DFT results

r²SCAN run on amorphous InGaZnO4, O atom (bonded to 1 In and 2 Ga; 2.93 Å from the defect) at an O vacancy holding two H (charge +2; as one H on metal and a hydroxyl; the missing O was bonded to 3 In; nearest metals In at 2.0 Å, In at 2.1 Å, In at 2.3 Å, Zn at 3.1 Å and In at 3.2 Å) (remark: such values missed their lab check; a learned potential made the glass) finished: quadrupole coupling C_Q of ¹⁷O = 5.76 MHz, field-gradient asymmetry η = 0.07